Simulation summary

Task: estimate the DD-RSH-CAM result for α-magnesium sesquicarbide.
Answer: computed largest energy gap near the Fermi level 2.859 eV and computed E_LUMO − E_HOMO 2.859 eV

Q: What does hybrid DFT (HSE06) give for N substituting for O (site 4 of 6) in CdZn2O3 (Pm) (4.17% N)?
A: The computed largest energy gap near the Fermi level is 1.522 eV, the computed E_LUMO − E_HOMO is 1.522 eV, the net magnetic moment of the simulation cell (spin only) is 1 Bohr magnetons and the maximum local spin moment is 0.640 Bohr magnetons.

Task: estimate the HISS result for ScNiNO (Pmmm, No. 47).
Answer: computed largest energy gap near the Fermi level 2.807 eV, computed E_LUMO − E_HOMO 2.807 eV and maximum local spin moment 1.696 Bohr magnetons

Q: What does DFT (PBEsol) give for an In dopant on a Zn site in MgSc4ZnO8 (R3m, No. 160) (substituted fraction x = 1/4)?
A: The computed largest energy gap near the Fermi level is 3.043 eV and the computed E_LUMO − E_HOMO is 0.000 eV.

Task: estimate the rVV10 result for a Hg dopant on a Ga site (site 1 of 3) in m-gallium telluride (doped with 16.7% mercury).
Answer: computed largest energy gap near the Fermi level 0.284 eV and computed E_LUMO − E_HOMO 0.000 eV
In the lab, undoped GaTe (layered, C2/m) shows a band gap of 1.66 eV (300 K).

Task: estimate the hybrid DFT (HSE06) result for HfNiSi (R-3m).
Answer: computed largest energy gap near the Fermi level 0.341 eV and computed E_LUMO − E_HOMO 0.341 eV

Task: estimate the hybrid DFT (HSE06) result for a Zn dopant on a Ga site in barium gallate (BaGa2O4) (Ama2, No. 40) (substituted fraction x = 1/12).
Answer: computed largest energy gap near the Fermi level 3.654 eV, computed E_LUMO − E_HOMO 0.935 eV, net magnetic moment of the simulation cell (spin only) 1 Bohr magnetons and maximum local spin moment 0.443 Bohr magnetons

Task: estimate the HISS result for TiSi7C8 (Cm, No. 8).
Answer: computed largest energy gap near the Fermi level 2.893 eV and computed E_LUMO − E_HOMO 2.893 eV

Task: estimate the hybrid DFT (HSE06) result for a Ge dopant on an As site in CsKAs2P (Fmmm, No. 69) (substituted fraction x = 1/12).
Answer: computed largest energy gap near the Fermi level 0.337 eV, computed E_LUMO − E_HOMO 0.337 eV, net magnetic moment of the simulation cell (spin only) 1 Bohr magnetons and maximum local spin moment 0.165 Bohr magnetons

Q: What does HSE06+D3(BJ) give for Te substituting for S in WMo3S2Se6 (P-6m2) (1 in 6)?
A: The computed largest energy gap near the Fermi level is 1.094 eV and the computed E_LUMO − E_HOMO is 1.094 eV.

Q: What does BEEF-vdW give for a neutral Ga-on-Na antisite (site 1 of 2) in Na3GaI4 (I4/mmm) (32-atom cell)?
A: The computed largest energy gap near the Fermi level is 2.186 eV and the computed E_LUMO − E_HOMO is 2.186 eV.

Q: What does DD-r2SCANH give for a B dopant on a Ge site in Bi2Ge3O9 (P63/m, No. 176) (substituted fraction x = 1/6) (remark: doubtful)?
A: The computed largest energy gap near the Fermi level is 3.576 eV.